First-principles data

compound; space group; case; expt.; functional; remark; surface energy [J/m2]
ordered Hf0.5Zr0.5C; P4/mmm, No. 123; (110) facet, 4.6 Å film; -; PBE; doubtful: it includes the strain energy of another functional's geometry; 1.74
WTiO4; I-4m2; (100) surface, 7.9 Å film; -; PBE; -; 0.80
CaF2; Pmc21; (010) surface, 16.7 Å film; CaF2 (phase not stated): surface energy = 0.45 J/m² (78 K); PET-MAD-S 1.6 (machine-learned potential); -; 0.82
Na3SbS4; I-43m, No. 217; (001) facet, 17.8 Å film; -; LDA; doubtful: it includes the strain energy of another functional's geometry; 0.41
Hf2CH; R-3m, No. 166; (11-20) facet, 8.2 Å film; -; SevenNet-l3i5 (machine-learned potential); -; 1.86
ordered Hf0.5Ti0.5O2; P21/m, No. 11; (010) facet, 3.6 Å film; -; MACE-MPA-0 (machine-learned potential); doubtful: the cells may differ in a second way, such as a distortion that only some of them made, so their differences needn't come from the stated change; 0.42
α-Ta2C; P-3m1, No. 164; (10-10) facet, 10.7 Å film; -; SevenNet-0 (machine-learned potential); -; 3.13
NbAsP; C2/m, No. 12; (100) facet, 16.1 Å film; -; PBEsol; doubtful: it includes the strain energy of another functional's geometry; 1.70
NaAuO2; C2/m, No. 12; (100) facet, 11.9 Å film; -; PBE+D4; doubtful: it includes the strain energy of another functional's geometry; 0.42
ordered In0.5Ga0.5As; P3m1, No. 156; (11-20) facet, 6.2 Å film; -; PBEsol; -; 0.53
RuRh; C2, No. 5; (100) facet, 9.1 Å film; -; r2SCAN; doubtful: it includes the strain energy of another functional's geometry; 2.91
FeNiB2; Pmn21; (100) surface, 7.7 Å film; -; PBE; doubtful: it includes the strain energy of another functional's geometry; 2.99
Co2NiSi6; I4/mmm, No. 139; (100) facet, 7.6 Å film; -; PET-OMat-S (machine-learned potential); -; 1.54
InGaTe5; I-4, No. 82; (100) facet, 7.9 Å film; -; PBE; doubtful: it includes the strain energy of another functional's geometry; 0.12
Ti2AuCu; P4mm, No. 99; (110) facet, 6.8 Å film; -; PET-OMAD-S (machine-learned potential); -; 1.77
sinoite (Si2N2O); -; (010) facet, 5.5 Å film; -; PBE; -; 1.99
ordered CdS0.5Se0.5; P3m1, No. 156; (11-20) facet, 4.2 Å film; -; LAK; doubtful: it includes the strain energy of another functional's geometry; 0.36
zinc-blende NbN; F-43m, No. 216; (110) facet, 10.1 Å film; -; PBE; -; 0.88
Heusler ZrCu2Al; -; (110) facet, 4.4 Å film; -; EAM (force field); -; 1.63
Pd4Ni2Si3; Amm2; (010) surface, 21.2 Å film; -; MACE-MPA-0 (machine-learned potential); -; 1.69
wurtzite AlN; P63mc; (10-10) surface, 10.7 Å film; -; PET-OMat-S (machine-learned potential); -; 2.16
NiAg; P-6m2, No. 187; (11-20) facet, 8.2 Å film; -; PET-OMat-S (machine-learned potential); -; 1.05
HfNbCN; R3m; (11-20) surface, 4.8 Å film; -; PBE; doubtful: it includes the strain energy of another functional's geometry; 3.00
PdNiGeSi; Pmc21; (010) surface, 5.9 Å film; -; PBEsol; -; 1.82